DFT results

Nb$_{2}$W$_{3}$ intermetallic (I4/mmm, #139) | optB88-vdW | volume 17 Å³ per atom